[derived from HSE06 and from an estimate of the branch point (r²SCAN+rVV10)] Tl3Ga5O12 (Cm): shifted branch-point energy relative to the conduction band minimum = 0.71 eV
[derived from HSE06 and from an estimate of the branch point (r²SCAN+rVV10)] Cd6OS5 (P-4m2): shifted branch-point energy relative to the conduction band minimum = -0.01 eV